compound, symmetry, case, method, remark, isotropic ¹⁷O hyperfine coupling a [MHz], axial ¹⁷O hyperfine coupling b (A∥ = a + 2b) [MHz]
HfO2, #29, "Y at the Hf position (YHf), charge 0, spin 1/2, about C1 symmetry, nucleus: O with 3 Hf at 2.05 to 2.15 Å, 2.71 Å from the atom with the most spin", r2SCAN on HSE06 geometries, "a lower, rearranged state exists; the defect's images may have set the spin's place; the electron may be partly the host's own; in a test radical the isotropic part was over 25% off the all-electron value", -8.41, -9.15